Computed values

Compound & Space group & System & Functional & Remark & Formation energy [eV per atom] \\
\hline
trigonal NaBiTeSe & P3m1 & periodic 2/2 multilayer & DFT-PBE & - & -0.49 \\
Zn2PI & R3m & - & rVV10 & doubtful: it includes the strain energy of another functional's geometry & -0.43 \\